DFT results

Task: estimate the r²SCAN+rVV10 result for AgTaSb2Te6 (space group P-1).
Answer: ΔH_f -0.16 eV/atom

Q: What does r2SCAN give for the (01-12) surface of Pd3S2 (space group R32)?
A: The specific surface energy is 0.62 J m-2.

Task: estimate the r2SCAN result for RhVO4 (rhodium vanadate) (space group Cmcm).
Answer: volumetric mass density 5.02 g/cm³, ΔE vs. competing phases -39 meV per atom and cohesive energy per atom 5.44 eV/atom

Task: estimate the r2SCAN result for Nb4Cr2FeBe6 (space group R-3m).
Answer: compression modulus 136 GPa

Q: What does r²SCAN+rVV10 give for Sn3O2(TeO3) (space group Cmc2_1)?
A: The average volume per atom is 18.8 A^3/atom.

Task: estimate the r2SCAN result for TiRu3B2 (space group Pmmn).
Answer: average volume per atom 11.2 A^3/atom

Task: estimate the r²SCAN+rVV10 result for Cd3TeO5 (space group P2_1).
Answer: calculated band gap 2.12 eV

Task: estimate the r²SCAN+rVV10 result for the (010) surface of Cd2SbAs (space group Pca2_1).
Answer: specific surface energy 0.55 J m-2

Task: estimate the r2SCAN result for the (0001) surface of CsNi4As7 (space group R-3) (spin-restricted) (remark: may be polar).
Answer: specific surface energy 0.07 J m-2

Q: What does r2SCAN give for BaFe2GeSe6 (space group I222)?
A: The magnetic moment per atom is 0.00 μ_B/atom.

Task: estimate the r²SCAN+rVV10 result for the (100) surface of NaTlBr4 (space group P2_12_12_1).
Answer: IP 7.28 eV

Q: What does r²SCAN+rVV10 give for ScNbSe4 (space group P3) (remark: the magnetic order is undecided)?
A: The largest atomic magnetic moment is 0.55 Bohr magnetons, the magnetization is 0.07 T and the magnitude of the spin polarization at the Fermi level is 52 %.